Calculated properties

* monoclinic HfO2 (space group P21/c), C on O's site next to La on Hf's site, charge 0, spin 1/2, on the O site with 4 Hf at a mean 2.20 Å, about C1 symmetry, nucleus: O with 4 Hf at 2.12 to 2.35 Å, 2.6 Å from the atom with the most spin: hybrid DFT (HSE06) isotropic ¹⁷O hyperfine coupling a -12.7 MHz, axial ¹⁷O hyperfine coupling b (A∥ = a + 2b) -4.49 MHz, quadrupole coupling eQVzz/h of ¹⁷O -1.40 MHz, field-gradient asymmetry η 0.31, net spin on the atom (in its Voronoi cell) 0.028 electrons, net s spin on the atom (in its PAW sphere) 0.002 electrons
* α-Al2O3 (space group R-3c), interstitial Ru, charge -1, spin 1/2, about C1 symmetry, nucleus: O with 3 Al at 1.80 to 1.97 Å, 2.77 Å from the atom with the most spin: hybrid DFT (HSE06) (remark: this charge is never the stable one) isotropic ¹⁷O hyperfine coupling a -84.0 MHz, axial ¹⁷O hyperfine coupling b (A∥ = a + 2b) -7.79 MHz, quadrupole coupling eQVzz/h of ¹⁷O 2.58 MHz, field-gradient asymmetry η 0.40, net spin on the atom (in its Voronoi cell) 0.069 electrons, net s spin on the atom (in its PAW sphere) 0.009 electrons